{"formula": "bare (111) face of copper", "case": "reaction Hthd → thd* + H* (by O-H scission; Hthd = 2,2,6,6-tetramethyl-3,5-heptanedione (enol)), 1.48 nm² surface unit cell", "xc": "rev-vdW-DF2//r2SCAN+rVV10", "remark": "r2SCAN+rVV10 missed its lab check on barriers", "surface reaction barrier starting from the adsorbed state [eV]": 1.14, "transition-state energy relative to the separated reactants [eV]": 0.45}